{"formula": "Ga3PtY", "sg": "I-4m2", "xc": "WC", "V/N [Å^3/atom]": 18.0}